Computed values

Calculations on PtIrW2Mo2Nb2 [P1] (2 + 2 superlattice) with r2SCAN yield an avg. distance from W to its 14 NNs of 2.930 Å.